DFT results

## reaction Ru(PhEt)(chd)* + O* → Ru(PhEt)* + cyclo[CH(O)CH2CH2CHCHCH]* on Ru(10-15), PhEt: ethylbenzene, chd: 1,3-cyclohexadiene
r2SCAN+rVV10//rev-vdW-DF2 results
remark: this method puts whole depositions too far uphill; a bond is so stretched that an adsorbate may be little more than its pieces
surface reaction energy ΔE, each adsorbate in its own cell: 0.45 eV